Computed values

| formula | space group | system | functional | Zn magnetic moment at the saddle point [μB] | saddle-point relaxation volume [Å3] | closest Zn-Ti contact in the saddle-point configuration [Å] | closest Zn-N contact in the saddle-point configuration [Å] |
|---|---|---|---|---|---|---|---|
| Ti₂N | P4₂/mnm | interstitial Zn diffusion | r2SCAN | 0 | 12.0 | 2.23 | 2.51 |